DFT results

* five-coordinate site of α-AlF3(01-12), reaction Al* + 3 F* + 3 CH3SH(g) → Al vacancy + Al(SCH3)3(g) + 3 HF(g) at a top Al atom (originally bonded to 5 F), lateral cell area of 1.92 nm²: r2SCAN+rVV10 (remark: this method missed its lab check on which materials etch) ΔE_overall per atom removed 7.96 eV
* CoCl2(10-14) with one added CoCl2 unit, reaction Co* + 2 Cl* + H2(g) → CoHCl(g) + HCl(g) at the added Co atom (originally bonded to 4 Cl), 1.49 nm² cell: r2SCAN+rVV10 (remark: this method missed its lab check on which materials etch; a structure isn't fully relaxed) ΔE_overall per atom removed 3.13 eV
* ScF3 (100) facet at its site of sixfold coordination, reaction Sc* + 3 F* + 3 Ga(NMe2)3(g) → Sc vacancy + Sc(NMe2)3(g) + 3 GaF(NMe2)2(g) at a top Sc atom (originally bonded to 6 F), lateral cell area of 1.62 nm²: r2SCAN+rVV10 (remark: this method missed its lab check on which materials etch; includes a rearrangement of the surface; the vacancy's form may be peculiar to r2SCAN+rVV10) ΔE_overall per atom removed 6.47 eV
* periodic bulk crystal of CuCl in F-43m, etch reaction CuCl(s) + 2 CO(g) → CuCl(CO)2(g): ωB97M-V//r2SCAN+rVV10 (remark: only r2SCAN+rVV10 has a lab check's verdict) ΔE_overall per atom removed 0.53 eV
* LaCl3(10-10), reaction La* + 3 Cl* + 2 PEt3(g) → La vacancy + LaCl3(PEt3)2(g) at a top La atom (originally bonded to 8 Cl), lateral cell area of 1.96 nm²: r2SCAN+rVV10 (remark: not checked against measurements) ΔE_overall per atom removed 2.57 eV
* beta-ZrF4 (100), reaction Zr* + 4 F* + 3 Hdmae(g) → Zr vacancy + ZrF(dmae)3(g) + 3 HF(g) (dmae = 2-dimethylaminoethoxide) at a top Zr atom (originally bonded to 6 F), lateral cell area of 1.54 nm²: r2SCAN+rVV10 (remark: this method missed its lab check on which materials etch) ΔE_overall per atom removed 3.49 eV
* fluorinated (-111) facet of m-HfO2 carrying 18.3 F per square nanometre, reaction Hf* + 4 F* + THF(g) → Hf vacancy + HfF4(THF)(g) at a top Hf atom (originally bonded to 6 F; already out on the surface, 6.3 Å from its lattice site), restructured surface, 1.31 nm² supercell: RPBE//r2SCAN+rVV10 (remark: not checked against measurements; the surface has many rebuilt forms, and lower ones may exist; the surface is metastable, as it has a lower form) ΔE_overall per atom removed 0.39 eV
* non-crystalline GaF3, reaction Ga* + 3 F* + 2 C2H6(g) → Ga vacancy + GaF(C2H5)2(g) + 2 HF(g) at a top Ga atom (originally bonded to 5 F), lateral cell area of 1.39 nm²: HSE06-D3(BJ)//r2SCAN+rVV10 (remark: r2SCAN+rVV10 missed its lab check on which materials etch; one site of one small amorphous model) ΔE_overall per atom removed 4.33 eV